intermetallic ScTiCu₄Al₂ (space group P4/mmm), neutral copper-on-aluminum antisite (Cu_Al) (8-fold site), pure-element reservoirs, 32-atom supercell
functional: HSE06 hybrid DFT
remark: doubtful: it includes the strain energy of another functional's geometry
defect formation enthalpy ΔH_f: 1.05 eV

yttrium scandium sulfide YSc₂S₃ (space group P3̄m1), (112̄0)-oriented surface, 3.7 Å thick layer
functional: GGA-PBEsol
WF: 2.97 eV

In₅N₂PAs₂(100) slab (space group Imm2), 5.9 Å thick layer
functional: DFT-LDA
ionization energy: 5.05 eV

intermetallic Zr₆GaBi₂(101̄0) slab (space group P6̄2m), 13.3 Å thick layer
functional: PET-OMat-S (machine-learned potential)
E_surf: 1.18 J m-2

titanium hafnium tantalum selenide TiHfTaSe₆ (space group Cm), 2D slab, 1L
functional: r2SCAN+D3(BJ)+SOC
remark: doubtful: it includes the strain energy of another functional's geometry
formation energy from the elements: -1.14 eV atom⁻¹

yttrium palladium gallium germanide Y₃Pd₂Ga₃Ge (space group P6̄2m), (101̄0)-oriented surface, 6.4 Å thick layer
functional: DFT-LDA
remark: doubtful: it includes the strain energy of another functional's geometry
E_surf: 1.67 J m-2

Ta₆Hf₂SiGe₃ (space group C2)
functional: SevenNet-0 (machine-learned potential)
formation energy from the elements: -0.48 eV atom⁻¹

Cd₄BeSe₂S₃ (space group C2)
functional: HSE06 hybrid DFT
calculated bandgap: 2.25 eV

LaAgCu (space group C2/m), (001) surface, 11.5 Å film
functional: GGA-PBEsol
E_surf: 1.03 J m-2

intermetallic Mg₂Rh₉Zn (space group P4/mmm)
functional: r2SCAN meta-GGA
electronic DOS in a window of about ±0.4 eV centered on the Fermi energy: 1.057 states/eV per atom

yttrium aluminum nitride YAlN₂ (space group P4̄m2)
functional: TASK
calculated maximum gap around the Fermi energy: 2.022 eV
calculated ε(lowest unoccupied) − ε(highest occupied): 2.022 eV

rocksalt SrO, substitutional arsenic on the oxygen site (As_O), 1-in-16 replacement
functional: GGA-PBEsol
remark: doubtful
net spin magnetization integrated over the cell: 0.998 μB

intermetallic RuRh₃ (space group Pm3̄m)
functional: GGA-PBEsol
formation energy from the elements: 0.03 eV atom⁻¹

intermetallic FeCoPt₂ (space group I4/mmm)
functional: HSE06 hybrid DFT
electronic DOS in a window of about ±0.2 eV centered on the Fermi energy: 0.285 states/eV per atom
spin polarization P close to the Fermi level: -25.67 %
largest atomic spin magnetic moment: 3.599 μB

lanthanum gold aluminum germanide La₂AuAl₆Ge₄ (space group R3̄m)
functional: PET-OMAD-S (machine-learned potential)
C44: 36.67 GPa
VRH Poisson's ratio: 0.330
longitudinal sound velocity v_l (polycrystalline): 4.505 km/s
v_t (polycrystal): 2.269 km/s
elastic-constant Debye temperature T_D: 274.4 K

NiZn₂Li₃Na₃O₆ (space group P31m)
functional: TASK
calculated bandgap: 0.00 eV